At the PBEsol on HSE06 geometries level, P at the Ge position complexed with Y at the Ge position (PGe–YGe) in alpha-quartz germania (charge +1, spin 1/2, about C1 symmetry, nucleus: Ge with 4 O at 1.74 Å, 3.68 Å from the atom with the most spin) (remark: a lower, rearranged state exists) shows a germanium-73 quadrupole coupling constant (QCC) of 10.0 MHz and a local spin population from Voronoi analysis of 0.000 electrons.